DFT results

1. [La(C2H3O2)(H2O)8]²⁺ in aqueous solution, tricapped trigonal prismatic, singlet, ligand bound by 1 carboxyl O; ligand, in any protonation state: acetate: B3LYP-D4/C-PCM with no outer waters O-H bond length of the most positive H 0.970 Å, zero-point energy 630.3 kJ/mol, coordination number of La 9
2. reaction CH2C* + O* → CHC* + OH* on the Rh(111) surface: RPBE//rev-vdW-DF2 activation barrier from the separately adsorbed reactants 1.59 eV
3. bare AlN(10-10) surface, Cl atom (bonded to Si, and to Al of the surface; one of 2 alike) of intact adsorbed SiH2Cl2, θ = 1.08 nm⁻²: PBEsol ΔSCF on r²SCAN+rVV10 geometries (remark: its lab check passed, but had no case like this; at best metastable, as a reacted form is lower) core-level Cl 2p3/2 binding energy (from the vacuum level of the adsorbate-free surface, calibrated to one measured line) 206.37 eV
4. freestanding (001)-oriented ZrO2 thin film 6 cation layers thick, cut from the ferroelectric orthorhombic Pca2_1 phase, polar axis c, each side gains 1 HCl for every 27 Å² cell, face names follow the film's polarization when cut: r²SCAN on r²SCAN+rVV10 geometries (remark: not checked against measurements; the film left that phase as it relaxed, and what it became depends on the search; sensitive to the arrangement of H) vacuum level at the polarization's positive face minus that at its negative face -0.26 eV
5. Sc-doped m-Hf0.5Zr0.5O2 (P21/c), 6.25 cat% Sc, with 1.56% compensating O vacancies, epitaxially strained to the (001) plane of the polar phase at 0% biaxial strain, in its own lowest-energy orientation, single Hf15Zr15Sc2O63 SQS: r²SCAN+rVV10 mean Born effective charge of Sc 3.89 e, mean Born effective charge of Hf 5.14 e, mean Born effective charge of Zr 5.23 e, mean Born effective charge of O -2.59 e
6. the gas-phase reaction InCp + NH3 → In(NH2) + CpH: CCSD(T)//PBE0-D3(BJ) (remark: not checked against measurements; the saddle lies below the separated products; the barrier from the reactants' complex may be much higher) activation enthalpy at 298 K (one step, from separated reactants) 113.3 kJ/mol
7. single gas-phase pair of neutral O and Cl atoms, collision: head-on, energy: CM frame, electronic state: lowest found: scalar-relativistic LDA (remark: not checked against measurements) distance of closest approach (at 1 eV) 1.178 Å, distance of closest approach (at 3 eV) 1.139 Å, distance of closest approach (at 10 eV) 1.047 Å, distance of closest approach (at 30 eV) 0.915 Å, distance of closest approach (at 100 eV) 0.735 Å, distance of closest approach (at 300 eV) 0.540 Å
8. methylated amorphous SiO2 (a model of SiOCH), with 2.8 Si-CH3 and 1.4 OH per nm², reaction C4H12NSi* + H2O → C4H13NOSi + H* at a full inhibitor layer of bis(dimethylamino)dimethylsilane (bound by SiMe2(NMe2)2 + H* → SiC4H12N* + C2H7N; 0.7 per nm²), 1.45 nm² cell, gas at 10 Pa: transition-state theory on HSE06-D3(BJ)//r²SCAN+rVV10 (remark: r2SCAN+rVV10 missed its lab check on layers' densities and losses; one patch of a glass that a learned potential made; the slab may have a lower form) Arrhenius activation energy of the reaction from the adsorbed state (250 °C) 1.65 eV, log10 of the rate constant of the reaction from the adsorbed state in s⁻¹ (250 °C) -6.1, log10 of the reverse rate constant in s⁻¹ (250 °C) -3.6, Arrhenius activation energy of desorption of the gaseous product (250 °C) 0.82 eV, log10 of the rate constant of desorption of the gaseous product in s⁻¹ (250 °C) 10.3, log10 of the reaction probability per collision (250 °C) -18.8
9. LaRh3Si2 (Imma), relaxed using the r2SCAN functional, c the shortest axis and b the longest: r²SCAN with spin–orbit coupling + Boltzmann transport with a constant mean free path (remark: the same calculation in r2SCAN missed its lab check; so anisotropic that a polycrystal's value can lie far from the mean) ordinary weak-field Hall coefficient at 295 K (negative if electron-like) (field along a) 7.53 ×10⁻¹⁰ m³/C, ordinary weak-field Hall coefficient at 295 K (negative if electron-like) (field along b) 27.9 ×10⁻¹⁰ m³/C, ordinary weak-field Hall coefficient at 295 K (negative if electron-like) (field along c) 27.0 ×10⁻¹⁰ m³/C, ordinary weak-field Hall coefficient at 295 K (negative if electron-like) (averaged over directions) 20.8 ×10⁻¹⁰ m³/C
10. single gas-phase pair of neutral Fe and Ge atoms, collision: head-on, energy: CM frame, electronic state: lowest found: scalar-relativistic LDA (remark: not checked against measurements) distance of closest approach (at 1 eV) 1.611 Å, distance of closest approach (at 3 eV) 1.547 Å, distance of closest approach (at 10 eV) 1.408 Å, distance of closest approach (at 30 eV) 1.220 Å, distance of closest approach (at 100 eV) 0.985 Å, distance of closest approach (at 300 eV) 0.767 Å
11. InGaZnO4 quenched into the amorphous state at 270 K ps⁻¹, O atom (bonded to 2 Ga and 1 Zn; 1.57 Å from the defect) at interstitial H (charge -1; as a hydroxyl; nearest metals Ga at 2.3 Å, Ga at 2.6 Å, In at 2.9 Å, Ga at 2.9 Å and Zn at 3.0 Å): HSE06 on r²SCAN geometries (remark: such values missed their lab check; a learned potential made the glass; metals trap two of the electrons, and in HSE06 such forms are almost never as stable as charge +1; includes a lasting rearrangement of the glass) quadrupole coupling C_Q of ¹⁷O -2.49 MHz
12. otherwise H-covered Si0.5Ge0.5(001)-2×1, strained to the lattice of Si (−2.0%), reaction Si2H6(g) → SiH3* + SiH3* (dissociative adsorption; SiH3 goes to the Si atom and SiH3 to the Ge atom) at the two atoms of one dimer (bare Si and bare Ge), 2.36 nm² cell: r²SCAN+rVV10 (remark: one random arrangement of the alloy) length of the new Si-Si bond in the product 2.34 Å, length of the new Si-Ge bond in the product 2.37 Å
13. silicon (100) surface, 2×1 dimer reconstruction, with one hydrogen atom on each dimer atom, reaction MoO2Br2 → MoO2Br* + Br* (opening one of the surface's Si-Si bonds), supercell area 1.18 nm², p_gas = 10 Pa: transition-state theory on rev-vdW-DF2//r²SCAN+rVV10 (remark: this method missed its lab check on sticking probabilities; a lower path may exist; with estimated vibrations) log10 of the rate constant of the reaction from the adsorbed state in s⁻¹ (250 °C) -4.2
14. otherwise H-covered GaN(0001), reaction NH3(g) + CH3* → NH2* + CH4(g) (exchange with a surface group; the molecule's H atom bonds to the surface group's C atom, and the rest of the molecule stays on the surface) at a surface Sc atom next to Ga, H on three top atoms in four, a neighbouring Ga bears H, 1.05 nm² cell: transition-state theory on ωB97M-V//r²SCAN+rVV10 (remark: not checked against measurements) log10 of the rate constant of crossing the barrier in s⁻¹ (from the adsorbed state, 700 °C) 9.7, log10 of the rate constant of crossing the barrier in s⁻¹ (from the adsorbed state, 900 °C) 10.1, log10 of the rate constant of crossing the barrier in s⁻¹ (from the adsorbed state, 1100 °C) 10.5
15. amorphous Al2O3 layer between TiN(001) electrodes: PBEsol (remark: one small model of the interface) number of Bader electrons gained by the electrode per interface area 0.50 per nm²
16. MgO (Fm-3m), tensile axis ∥ [100], all other σ_ij = 0: r²SCAN (remark: on a k-mesh that may miss the band edges) calculated band gap (at 0% tensile strain) 5.73 eV, calculated band gap (at 1% tensile strain) 5.66 eV, calculated band gap (at 2.5% tensile strain) 5.54 eV, calculated band gap (at 5% tensile strain) 5.35 eV, calculated band gap (at 7.5% tensile strain) 5.16 eV, calculated band gap (at 10% tensile strain) 4.98 eV